First-principles data

| compound | symmetry | case | method | result |
|---|---|---|---|---|
| RbPbI2Br | P4/mmm, #123 | at p = 3 GPa | PBE+D3 | hole mass (harmonic mean over directions) 0.054 m_e |
| HfZr2NbO8 | R-3m, #166 | at p = 7.5 GPa | PBEsol | lattice constant a 3.524 Å; lattice constant c 34.48 Å; density 7.815 g/cm³; mean distance to the nearest neighbour 2.143 Å; shortest distance from Hf to its first shell of neighbours 2.154 Å; longest distance from Hf to its first shell of neighbours 2.156 Å |